We ran DFT (PBEsol) on Cd3HgSSe3 [P3m1] and found that its calculated density is 6.077 g cm⁻³, its mean nearest-neighbour (NN) spacing is 2.598 angstrom, its a-axis length is 4.272 angstrom, its length of lattice vector c is 13.95 angstrom and its average nearest-neighbor distance at the 4-coordinate Hg site is 2.602 angstrom.
When Ti$_3$S$_4$Te$_2$ [P3m1, No. 156] is calculated with r²SCAN+D3(BJ), the calculated density is 4.489 g cm⁻³, the mean nearest-neighbour (NN) spacing is 2.492 angstrom, the a-axis length is 3.515 angstrom, the length of lattice vector c is 18.22 angstrom and the mean distance between the Ti site and its first-shell neighbors is 2.416 angstrom.
As measured, Cu2SiSe3 (β, monoclinic, Cc) has a density of 5.237 g/cm³ (X-ray density). When Cu$_2$SiSe$_3$ [Cm, No. 8] (ordering with Cm symmetry, 50% of pairs unlike) is calculated with DFT (r2SCAN), the calculated density is 5.181 g cm⁻³, the mean nearest-neighbour (NN) spacing is 2.312 angstrom, the a-axis length is 6.796 angstrom, the b lattice parameter is 11.73 angstrom, the length of lattice vector c is 6.698 angstrom and the β (conventional cell) is 109.7 °.
When LaPt2Si2 [I4/mmm] is calculated with DFT (PBEsol), the calculated density is 10.86 g cm⁻³, the mean nearest-neighbour (NN) spacing is 2.609 angstrom, the a-axis length is 4.240 angstrom, the length of lattice vector c is 9.952 angstrom and the average nearest-neighbor distance at the 16-coordinate La site is 3.252 angstrom.
When Ca2SnO4 [Pnma] is calculated with DFT (r2SCAN), the calculated density is 3.981 g cm⁻³, the mean nearest-neighbour (NN) spacing is 2.067 angstrom, the a-axis length is 11.56 angstrom, the b lattice parameter is 6.822 angstrom, the length of lattice vector c is 5.560 angstrom and the average nearest-neighbor distance at the 4-coordinate Sn site is 1.971 angstrom.
We ran DFT (PBEsol) on Rh8Fe [I4/mmm] and found that its calculated density is 12.22 g cm⁻³, its mean nearest-neighbour (NN) spacing is 2.635 angstrom, its a-axis length is 7.975 angstrom, its length of lattice vector c is 3.757 angstrom and its average nearest-neighbor distance at the 12-coordinate Fe site is 2.642 angstrom.
We ran DFT (r2SCAN) on AgCuInTe$_3$ (silver copper indium telluride) [Cm, No. 8] and found that its calculated density is 6.067 g cm⁻³, its mean nearest-neighbour (NN) spacing is 2.629 angstrom, its a-axis length is 14.72 angstrom, its b lattice parameter is 4.351 angstrom, its length of lattice vector c is 6.320 angstrom and its β (conventional cell) is 115.2 °.
When Sr$_2$FeMoSe$_6$ (strontium iron molybdenum selenide) [Fm$\bar{3}$m, No. 225] is calculated with DFT (PBEsol), the calculated density is 5.609 g cm⁻³, the mean nearest-neighbour (NN) spacing is 2.638 angstrom, the a-axis length is 9.825 angstrom and the average nearest-neighbor distance at the 2-coordinate Se site is 2.456 angstrom.
We ran DFT (PBEsol) on the Ti-Fe-Zn compound TiFe$_4$Zn [F$\bar{4}$3m, No. 216] (-0.8% isotropic strain within the (110) plane) (remark: doubtful) and found that its calculated density is 7.905 g cm⁻³, its mean nearest-neighbour (NN) spacing is 2.436 angstrom, its minimum first-shell distance around Fe is 2.296 angstrom, its maximum distance from Fe to its first-shell neighbors is 2.359 angstrom and its lattice strain perpendicular to the (110) planes is 0.598 %.
When Pb3Ge2Sn [I-4m2] is calculated with DFT (r2SCAN), the calculated density is 7.215 g cm⁻³, the mean nearest-neighbour (NN) spacing is 2.767 angstrom, the a-axis length is 4.525 angstrom and the average nearest-neighbor distance at the 4-coordinate Pb site is 2.893 angstrom.
We ran DFT (r2SCAN) on Sc$_5$Si$_4$ (scandium silicide) [C2/m, No. 12] and found that its calculated density is 3.314 g cm⁻³, its mean nearest-neighbour (NN) spacing is 2.608 angstrom, its a-axis length is 9.900 angstrom, its b lattice parameter is 4.057 angstrom, its length of lattice vector c is 9.093 angstrom and its β (conventional cell) is 112.3 °.
We ran DFT (PBEsol) on Ni$_6$Al$_5$Ge (nickel aluminum germanide) [Cmmm, No. 65] and found that its calculated density is 6.578 g cm⁻³, its mean nearest-neighbour (NN) spacing is 2.467 angstrom, its a-axis length is 4.046 angstrom, its b lattice parameter is 12.15 angstrom, its length of lattice vector c is 5.747 angstrom and its average nearest-neighbor distance at the 14-coordinate Ni site is 2.647 angstrom.